HSE06 gives the (010) face of LiSe4TiV (No. 8) (slab thickness = 6.9 Å) a magnetization M of 0.29 μB per atom.
mBEEF predicts that Ca3InO (Pm-3m) has a density of electronic states g(E) within roughly 0.4 eV on either side of the Fermi level of 0.511 states/eV per atom.
r²SCAN predicts that AlBa2O6Ru (No. 166) (remark: not the ground state) has a largest single-site spin moment (m_max) of 1.711 Bohr magnetons.
SevenNet-0 (machine-learned potential) gives AlNaO6TaTi (No. 146) a Hill shear modulus of 58.52 GPa, a modulus of elasticity (Hill average) of 150.1 GPa, a highest Γ-point phonon frequency of the simulation cell of 726.3 cm^-1, a mixing enthalpy with respect to R-3 NaAl2TaO6 and R-3 NaTi2TaO6 of 4.419 meV per atom, a Hill-averaged Poisson ratio of 0.282 and a polycrystalline longitudinal sound velocity of 6.057 km s⁻¹.
SevenNet-l3i5 (machine-learned potential) gives MoV11 (No. 71) (remark: without LO-TO splitting) a highest Γ-point phonon frequency of 242 cm^-1.
GGA-PBEsol predicts that the (100) face of MgO2Zn (No. 129) (slab thickness = 7.5 Å) has a CBM depth below vacuum of 3.91 eV.
r2SCAN+D3(BJ)-ATM predicts that LaO12Ta4 (No. 229) has a density of electronic states g(E) within roughly 0.4 eV on either side of the Fermi level of 0.377 states/eV per atom.
r2SCAN+D3(BJ) predicts that Hf3S5Se (Cm) has an orientationally averaged effective hole mass (harmonic average) of 0.473 mₑ.
GGA-PBEsol gives Mg3PtSi2Y3 (No. 189) a bulk modulus of 82 GPa.
BLYP predicts that In3MgSr (No. 22) has a calculated bandgap of 0.00 eV.
GGA-PBEsol gives Ni substituting for Rh in AcRhH6 (R-3m) (1 in 4) a substitution energy of 1.37 eV.
HSE06 gives I substituting for Br (site 1 of 2) in KSr2InBr6 (R3) (1 in 18) a substitution energy of 0.56 eV.
optB88-vdW gives Ir2W2PO9 (Pm) (middle pair) a density of electronic states g(E) within roughly 0.4 eV on either side of the Fermi level of 0.294 states/eV per atom.
r²SCAN gives a Cd_Ag center (next to 3 La and 6 Mg) in AgLaMg (No. 157) (1 out of 9) a density of electronic states g(E) within roughly 0.4 eV on either side of the Fermi level of 0.873 states/eV per atom.
r²SCAN gives an atomically thin sheet of Se6VZr2 a lattice constant a of 6.400 Å and a thickness d from the bottommost to the topmost atom of 3.103 Å.
HSE06 gives trirutile-type nickel tantalate a formation energy of -2.65 eV per atom.